B3LYP-D4/C-PCM with no outer waters predicts that [MoO₂(C₃H₂O₄)(C₃H₃O₄)(OH)]²⁻ dissolved in water (distorted octahedral, singlet, ligand bound by 3 carboxyl O, protonated at carboxyl O; ligand, in any protonation state: malonate) has a shortest bond length from Mo to the ligand's carboxyl O of 2.053 Å, a longest bond length from Mo to the ligand's carboxyl O of 2.316 Å, a shortest bond length from Mo to oxo of 1.708 Å, a longest bond length from Mo to oxo of 1.717 Å and a bond length from Mo to hydroxide of 1.899 Å.